{"compound": "BF5Pd", "space_group": "P4/n, No. 85", "system": "species: BF3", "method": "r2SCAN", "mean energy to give off all its BF3 as a solid [eV per formula unit of BF₃]": 0.06, "relative mass loss Δm/m_0 on full BF3 removal [%]": 32}